Computed values

| Crystal | Space group | Functional | Refractive index at long wavelengths | Electronic permittivity | Refractive index at 589 nm | Birefringence at long wavelengths | Birefringence at 589 nm | Onset of direct absorption at 1 per μm [eV] |
|---|---|---|---|---|---|---|---|---|
| RhOF | Pmmn, No. 59 | r2SCAN+rVV10 shifted to the HSE06 gap | 2.74 | 7.53 | 3.99 | 1.381 | 3.848 | 2.11 |
| Sc6OsO12 | R-3 | r2SCAN shifted to the HSE06 gap | 2.30 | 5.31 | 2.32 | 0.198 | 0.126 | 1.44 |